First-principles data

Within PET-MAD-S 1.6 (machine-learned potential), Hf₈C₅ (R-3m) (remark: without LO-TO splitting) is found to have a top optical phonon of 639 cm⁻¹. B2 RuTa (Pm-3m) was studied in PET-OMAD-S (machine-learned potential) (remark: doubtful: the cell is unstable against strain in DFT), where its bulk modulus equals 260 GPa.